DFT results

Rh adatom on Si-terminated RhSi(011) (MnP type, b < a < c setting) with 2.5 Cl nm⁻² preadsorbed (in-plane cell area 1.58 nm²) was studied in rev-vdW-DF2, where its shortest Rh–Si bond length between adsorbate and surface equals 2.23 Å and its shortest rhodium-rhodium bond from adsorbate to surface equals 2.65 Å.